Simulation summary

Task: estimate the PET-MAD-S 1.6 (machine-learned potential) result for a (100) slab of tetragonal CaAl2Te4 (I422, no. 97) (4.0 Å slab).
Answer: surface energy 0.18 J/m2

Q: What does r2SCAN give for a (001) slab of tetragonal Sr2TcO4 (I4/mmm, no. 139) (12.8 Å slab)?
A: The surface energy is 0.82 J/m2.

Q: What does LDA give for a (100) slab of orthorhombic CdSnO3 (cadmium metastannate) (Pnma, no. 62) (8.4 Å slab) (remark: doubtful: it includes the strain energy of another functional's geometry)?
A: The surface energy is 1.43 J/m2.

Task: estimate the r2SCAN result for a (100) slab of monoclinic Pt10GeSi4 (C2/m, no. 12) (10.2 Å slab).
Answer: surface energy 1.57 J/m2